DFT results

monoclinic TlLu(SO₄)₂ (space group C2/m); r2SCAN; high-frequency dielectric constant ε_∞: 2.70
tetragonal BiOI (space group P4/nmm); r2SCAN+D4; electron effective mass for density of states calculations: 0.82 mₑ; smallest vertical gap to the next band up among states near the conduction band edge: 0.62 eV; smallest principal value of the conduction-band effective mass tensor: 0.21 mₑ; electron effective mass in the heaviest direction: 31.04 mₑ; energy separation to the next conduction band at the CBM: 0.73 eV; m*_DOS,h: 3.90 mₑ
Ba2SrNbO5(OH) (space group P21); HSE06; theoretical energy band gap: 5.04 eV
orthorhombic BaCu₂SnSe₄ (space group I222); r2SCAN; ρ_calc: 5.27 g/cm^3; energy above the convex hull of competing phases: 38 meV atom⁻¹; cohesive energy (E_coh): 3.74 eV per atom [measured: BaCu2SnSe4 (orthorhombic, Ama2): density = 5.555 g/cm³ (X-ray density)]